At the r²SCAN level, Ba16YAg8Sc7O32 (space group I4/mmm) shows a D_calc of 5.69 g/cm^3, an energy relative to the most stable decomposition products of 8 meV atom⁻¹ and an E_coh of 5.48 eV per atom.

At the r²SCAN level, Ba3BiO (space group Pm-3m) shows a ΔH_f of -1.70 eV per atom.

At the r²SCAN level, a (001)-oriented surface of InNbO4 (indium niobate) (space group C2/m) shows an ionization potential of 6.85 eV.

According to r2SCAN+rVV10, Y2O2Te (yttrium oxytelluride) (space group I4/mmm) has a D_calc of 5.90 g/cm^3, an energy relative to the most stable decomposition products of -123 meV atom⁻¹ and an E_coh of 6.66 eV per atom.

According to r²SCAN, Fe2Co5Al (space group Pbam) has a shear modulus of 74 GPa and a modulus of elasticity of 195 GPa.

At the r²SCAN level, ErPtP (space group P-6m2) shows a K_0 of 143 GPa.

According to r²SCAN, Cu4MnTe4 (space group C2/m) (remark: the magnetic order is undecided) has a magnetic moment of 0.46 μ_B/atom.

According to r²SCAN, ilmenite-type magnesium titanate has a D_calc of 3.90 g/cm^3, an energy relative to the most stable decomposition products of -20 meV atom⁻¹ and an E_coh of 6.22 eV per atom. Measurements on MgTiO3 (R-3) find a density of 3.84 g/cm³ (rhombohedral).

According to HSE06, Sn(SO3)2 (tin(IV) sulfite) (space group Pa-3) (non-spin-polarized) has a calculated band-gap energy of 4.60 eV.

At the r²SCAN level, Pd2Au (space group I4/mmm) shows a ΔH_f of -0.05 eV per atom.

At the r2SCAN+rVV10 level, K2BeGeTe4 (space group I-42m) shows a volume of 30.3 Å³ per atom.

According to r2SCAN+rVV10, the (21-30) surface of Hf5NiSb3 (space group P63/mcm) (no spin) has an E_vac − E_F of 4.16 eV.

At the r2SCAN+rVV10 level, D022 niobium trialuminide(101) shows an E_vac − E_F of 4.48 eV.

At the r²SCAN level, a dilute W dopant in Hf3ZrN2 (space group C2/m) shows a W solution enthalpy of 1.55 eV, a tungsten solution energy E_sol at saturation of 1.73 eV and a V(cell with one W solute) − V(pristine cell) of -8.4 Å³.

At the r2SCAN+rVV10 level, arsenopyrite-type RuSbTe (space group P2_1/c) shows a volume of 22.1 Å³ per atom.

According to HSE06, MgFeGaO4 (space group Imma) has a calculated band-gap energy of 3.04 eV.

At the r2SCAN+rVV10 level, the (100) surface of Sr2CdWO6 (space group P21/c) (remark: perhaps lowered by a distortion) shows a γ_surf of 1.32 J/m^2.

At the G0W0 from r2SCAN level, AlSe (aluminum monoselenide) (space group R3m) (start: r²SCAN) shows a lowest direct QP gap from one-shot GW starting from r2SCAN of 3.95 eV and a ΔE_g (direct minus fundamental, G0W0 from r²SCAN) of 0.88 eV.

According to r2SCAN+rVV10, Sc3AsTe (space group P21/m) has a D_calc of 4.99 g/cm^3, an energy relative to the most stable decomposition products of 64 meV atom⁻¹, an E_coh of 4.83 eV per atom and a D(E_F) of 0.54 per eV per atom.

At the r²SCAN level, Ag16CuBe7Ge8S32 (space group I-4) shows a shear modulus of 20 GPa and a modulus of elasticity of 55 GPa.

At the r²SCAN level, Ti4NiC2(001) (space group Cmcm) (non-spin-polarized) shows a γ_surf of 2.44 J/m^2.

According to r2SCAN+rVV10, Ca13Rh2 (space group P-1) has an average formation energy E_f for a vacancy set of 0.88 eV.

According to r2SCAN+U+rVV10, trirutile-type Al2TeO6(110) has an IE (semilocal DFT) of 8.46 eV and a semi-local DFT electron affinity (EA) of 5.37 eV.

At the r2SCAN+rVV10 level, RbHoCdSe3 (space group Cmcm) shows a D_calc of 5.70 g/cm^3 and an energy relative to the most stable decomposition products of 23 meV atom⁻¹.